First-principles data

Crystal	System	Functional	Remark	Result
bare amorphous Al2O3	recoil ejection of Al from the surface, kick along the outward normal to the Al atom, which has 4 Al-O bonds to the surface and lies 1.23 Å below the highest atom, 1.11 nm² cell at 0 K, one trajectory after a recoil of 19.55 eV	r²SCAN molecular dynamics	a learned potential made the glass	upward displacement of the Al atom at 41.75 fs 3.56 Å; upward displacement of the Al atom at 49.37 fs 4.01 Å; upward displacement of the Al atom at 59.38 fs 4.54 Å; upward displacement of the Al atom at 70.33 fs 5.07 Å; upward displacement of the Al atom at 80.11 fs 5.52 Å
clean Al(100) surface	recoil ejection of Al from the surface, kick along the outward normal to the Al atom, which has 12 Al-Al bonds to the surface and lies 2.03 Å below the highest atom, 1.27 nm² cell at 0 K, one trajectory after a recoil of 12.36 eV	r²SCAN molecular dynamics	-	upward displacement of the Al atom at 118.74 fs 6.52 Å; upward displacement of the Al atom at 135.32 fs 7.06 Å